Simulation summary

Within DFT (PBEsol), monoclinic AsNSr₆ (space group C2/m, monoclinic) (-3% uniaxial strain along [100], other dimensions held) (remark: without LO-TO splitting) is found to have a highest zone-center phonon frequency of 305 cm-1.

rhombohedral AlZn₃ (space group R3̄m, rhombohedral) was studied in MS2, where its density of states within about 0.2 eV of the Fermi level equals 0.286 states/eV per atom and its mean Fermi velocity equals 13.82 10⁵ m/s.

MgCd2Se3 (space group Cmc21) was studied in DFT (r2SCAN), where its volume equals 28.0 Å³/atom.

Within DFT (PBEsol), BaBi2S4 (space group Cmcm) (remark: doubtful) is found to have a mean electronic relative permittivity of 11.47 and a long-wavelength refractive index (mean over directions) of 3.387.

Within PET-OMat-S (machine-learned potential), tetragonal Au₃LiY₄ (space group P4/mmm, tetragonal) (-2.4% biaxial strain in the (001) plane) is found to have an energy relative to the unstrained cell of 7.101 meV/atom and a mean in-plane stress, positive in tension of -1.961 GPa.

Cu10SnGe (space group C2/m) was studied in DFT (r2SCAN), where its density equals 9.073 g/cm³, its mean distance to the nearest neighbour equals 2.529 Å, its lattice constant a equals 7.621 Å, its lattice constant b equals 7.620 Å, its lattice constant c equals 5.543 Å and its β of the conventional cell equals 109.9 °.

MgCd3STe3 (space group R3m) was studied in DFT (PBEsol), where its lowest optical phonon at the zone centre (negative if imaginary) equals 22.41 cm⁻¹.

tetragonal C₂GeSi₃ (space group I4̄m2, tetragonal) (+1.5% biaxial strain in the (100) plane) was studied in hybrid DFT (HSE06), where its volume equals 13.3 Å³/atom.